Simulation summary

amorphous InGaZnO₄ with a low mass density of 4.75 g cm⁻³, In atom (bonded to 4 O and 1 H; to 5 O without the defect; 2.21 Å from the defect) at an O vacancy holding one H (charge -1; as H on metal; the missing O was bonded to 2 In and 1 Ga; nearest metals Ga at 1.6 Å, In at 2.3 Å, Ga at 3.3 Å, In at 3.6 Å and In at 3.7 Å); LAK on r2SCAN geometries (remark: such values missed their lab check, which had only other elements; a learned potential made the glass; metals trap two of the electrons, and in HSE06 such forms are almost never as stable as charge +1); ¹¹⁵In nuclear quadrupole coupling constant (C_Q) -248 MHz